Simulation summary

Calculations on NiNbS2 in P63mc with DFT-PBEsol yield a density of 5.89 g cm⁻³ and a total DOS at the Fermi energy of 0.68 per eV per atom.